Calculated properties

the aqueous cleavage of the Si-C bond of Si(OSiH3)2(OH)-CH3 (a cluster model of a low-k organosilicate) by water (helped by ethylenediamine), 3 further explicit waters, etchant at 1 mol/L, associative path
functional: B3LYP-D4/C-PCM
remark: this method missed its lab check
ΔG at 25 °C from the lower to the upper of the two points defining the ωB97M-V barrier: 167.9 kJ/mol

Cd-S hydrolysis step in acidic wet etching of CdS (modeled by the Cd(OH)(H2O)2-SH cluster) with aqueous H3O⁺, 3 more waters included explicitly, 1 mol dm⁻³ etchant, proceeds by hydrolysis
functional: B3LYP-D4/C-PCM
remark: this method missed its lab check; the metal has fewer neighbors than in many solids, so may react far more easily than its film; the metal may hold too few waters; ωB97M-V's barriers on metals are below measured ones
ΔG at 25 °C from the lower to the upper of the two points defining the ωB97M-V barrier: 57.3 kJ/mol

the aqueous cleavage of the Si-N bond of Si(OH)3-NH2 (a cluster model of silicon nitride) by HF2⁻, 6 further explicit waters, etchant at 1 mol/L, associative path
functional: B3LYP-D4/C-PCM
remark: this method missed its lab check; ωB97M-V's Si-N barriers are far below those from measured etch rates
ΔG at 25 °C from the lower to the upper of the two points defining the ωB97M-V barrier: 13.2 kJ/mol

aqueous cleavage of the Ti-N bond of Ti(NH2)3-NHTi(NH2)3 (a cluster model of a nitrogen-rich nitride of Ti) by water, 3 extra explicit H2O, pure water, hydrolysis reaction
functional: B3LYP-D4/C-PCM
remark: this method missed its lab check; the metal has fewer neighbors than in many solids, so may react far more easily than its film; the metal may hold too few waters; ωB97M-V's barriers on metals are below measured ones; forms with a further bridge, which can be much lower, were left out
ΔG at 25 °C from the lower to the upper of the two points defining the ωB97M-V barrier: 15.2 kJ/mol

cleavage of Si-O in Si(OH)3-OC(O)CH3 (cluster model for deposited SiO2) by H3PO4, in water, explicit solvation by 3 further H2O, 1 mol dm⁻³ etchant, by an associative mechanism
functional: B3LYP-D4/C-PCM
remark: this method missed its lab check
ΔG at 25 °C from the lower to the upper of the two points defining the ωB97M-V barrier: 37.4 kJ/mol

the aqueous cleavage of the Hf-O bond of Hf(OH)3-OZr(OH)3 (a cluster model of doped or mixed HfO2) by HF2⁻, 3 further explicit waters, etchant at 1 mol/L, a path on which the metal first binds the new group
functional: B3LYP-D4/C-PCM
remark: this method missed its lab check; the metal has fewer neighbors than in many solids, so may react far more easily than its film; the metal may hold too few waters; ωB97M-V's barriers on metals are below measured ones; forms with a further bridge, which can be much lower, were left out
ΔG at 25 °C from the lower to the upper of the two points defining the ωB97M-V barrier: 58.1 kJ/mol

aqueous acid hydrolysis with H3O⁺ of the Hf–O bond of Hf(OSiH3)2(OH)–OSiH3 (cluster model of Hf silicate), 3 more waters included explicitly, 1 mol dm⁻³ etchant, proceeds by hydrolysis
functional: B3LYP-D4/C-PCM
remark: this method missed its lab check; the metal has fewer neighbors than in many solids, so may react far more easily than its film; the metal may hold too few waters; ωB97M-V's barriers on metals are below measured ones; forms with a further bridge, which can be much lower, were left out
ΔG at 25 °C from the lower to the upper of the two points defining the ωB97M-V barrier: 70.5 kJ/mol

aqueous-phase scission of the tin–oxygen bond in Sn(OH)3-OSn(OH)3 (a molecular model for SnO2) by the F⁻ ion, extra explicit waters: 6, etchant: 1 M, path: new group binds to the metal first
functional: B3LYP-D4/C-PCM
remark: this method missed its lab check; rough, as its top isn't a saddle; the metal has fewer neighbors than in many solids, so may react far more easily than its film; the metal may hold too few waters; ωB97M-V's barriers on metals are below measured ones; forms with a further bridge, which can be much lower, were left out
ΔG at 25 °C from the lower to the upper of the two points defining the ωB97M-V barrier: 43.8 kJ/mol

the aqueous cleavage of the Ge-N bond of GeF3-NH2 (a cluster model of the oxidised surface of a nitride of Ge) by H2O2 (keeping its O-O bond), 3 further explicit waters, etchant at 1 mol/L, associative path
functional: B3LYP-D4/C-PCM
remark: this method missed its lab check
ΔG at 25 °C from the lower to the upper of the two points defining the ωB97M-V barrier: 83.5 kJ/mol

rupture of the B–O bond of B(OH)2-OSi(OH)3 (a molecular model of borosilicate glass) by the OH⁻ anion in water, +1 explicit H2O, [etchant] = 1 M, associative route
functional: B3LYP-D4/C-PCM
remark: this method missed its lab check; with so few waters the barrier may be far off
ΔG at 25 °C from the lower to the upper of the two points defining the ωB97M-V barrier: 47.1 kJ/mol

Si-H bond oxidation of Si(OH)3-H by H2O2/HF in water, nonconcerted oxidation, 3 additional explicit H₂O, 1 M preformed etchant complex
functional: B3LYP-D4/C-PCM
remark: this method missed its lab check
ΔG at 25 °C from the lower to the upper of the two points defining the ωB97M-V barrier: 95.3 kJ/mol

wet-chemical scission of the organosilicate low-k model compound Si(OH)F2–CH3 at its Si–C bond by F⁻ plus NH4⁺ in aqueous medium, 3 extra explicit H2O, [preassociated etchant] = 1 M, associative mechanism
functional: B3LYP-D4/C-PCM
remark: this method missed its lab check
ΔG at 25 °C from the lower to the upper of the two points defining the ωB97M-V barrier: 178.2 kJ/mol